Simulation summary

CuAg5Au6 (Immm, #71), (001) slab, 6.1 Å film by HSE12s (remark: doubtful: it includes the strain energy of another functional's geometry) => surface energy per unit area 0.9 J/m^2
KRbC2 (Pnma, #62), (010) slab, 14.3 Å film by HSE06 => electron affinity 0.7 eV
Ga3InAsSb3 (R3m, #160), (11-20) slab, 10.8 Å film by r2SCAN+D3(BJ)-ATM => surface energy per unit area 0.6 J/m^2
Ga3Pt5 (Pbam, #55) by GAM => formation enthalpy -0.7 eV/atom
Sc2GeSe4 (R3m), Br substituting for Se (site 1 of 4), 1 in 16 by r2SCAN+rVV10 => lattice parameter a 3.830 angstrom, unit cell dimension c 39.72 angstrom, average bond length at the dopant site (3 nearest neighbors) 2.763 angstrom, relative change in mean atomic volume -1.378 %
Mn2Ti3Hf (P4/mmm, #123) by PET-OMat-S (machine-learned potential) => bulk elastic modulus 124 GPa
Al2Ru3Ti (P4/mmm, #123) by HISS => theoretical electronic band gap 0.0 eV
In3AlSb4 (Cm), Si substituting for Sb (site 7 of 8), 1 in 16 by PET-OMAD-S (machine-learned potential) => substitutional energy 0.9 eV
CuCo3 (R-3m, #166) by r²SCAN => volume per atom 11 A^3/atom
HfCaN2 (R-3m, #166), (10-10) slab, 9.4 Å film by r²SCAN => mean nearest-neighbour distance 2.127 angstrom, slab thickness d between the centres of the outermost atoms 8.506 angstrom, minimum interatomic distance 1.949 angstrom
CuAuPtTi (I-4m2, #119) by MGGAC (remark: doubtful: the average over energy may be far from the value at the Fermi level itself, and can even change the other way) => DOS within ~0.2 eV of E_F 0.694 states/eV per atom
BiSbTe2O7 (C2, #5) by PBEsol (remark: doubtful) => harmonic mean of the directional hole effective masses 1.770 m_0